Calculated properties

Q: What does HISS give for Zr2CN in I41/amd (on the lattice of Ti2CN)?
A: The density of states within about 0.2 eV of the Fermi energy is 0.146 states/eV per atom.